Task: estimate the RPBE//r2SCAN+rVV10 result for the reaction Br(g) → Br(surface) on initially clean Ge(100)-p(2×2) with buckled dimers after adsorption of 6.3 Br atoms per nm² (cell area 1.28 nm²) (remark: r2SCAN+rVV10 missed its lab check on metals).
Answer: mean energy change of the reaction on going from zero to this coverage -2.54 eV

Task: estimate the ωB97X-D3(BJ) result for gaseous GaEt (name: ethylgallium).
Answer: net atomic charge of gallium in the Hirshfeld scheme 0.23 e and ethyl ligand charge (Hirshfeld) -0.23 e

Task: estimate the RPBE//rev-vdW-DF2 result for the overall reaction MoCl₄(g) + 6 SiH₂Cl₂(g) = MoSi₂(s) + 4 SiCl₄(g) + 6 H₂(g) (remark: this method missed its lab check, putting depositions too far uphill).
Answer: electronic reaction energy ΔE_r -3.16 eV, Gibbs free energy change at 200 °C for gaseous reactants and products each at 1 bar -4.00 eV, Gibbs free energy change at 300 °C for gaseous reactants and products each at 1 bar -4.13 eV and Gibbs free energy change at 400 °C for gaseous reactants and products each at 1 bar -4.27 eV

Task: estimate the ωB97M-V//ωB97X-D3(BJ) result for the gas-phase dissociation Ta(vinyl)F4 → Ta(vinyl)F3 + F (remark: not checked against measurements).
Answer: ΔE_diss(0 K) 6.06 eV